First-principles data

cubic CoAl (cobalt aluminide) (space group Pm-3m, No. 221), pulled along [100] under a steady isostatic pressure of 4 GPa, otherwise free to deform, stress and strain zeroed after pressurization
functional: DFT (r2SCAN)
remark: run without spin, though a magnetic state lies lower at the highest stress; past the first instability in r2SCAN
transverse strain (along [010], at 57.5% tensile strain): -11.3 %
transverse strain (along [010], at 60% tensile strain): -11.5 %
transverse strain (along [010], at 62.5% tensile strain): -11.6 %
transverse strain (along [010], at 65% tensile strain): -11.8 %
transverse strain (along [010], at 67.5% tensile strain): -12.0 %
transverse strain (along [010], at 70% tensile strain): -12.1 %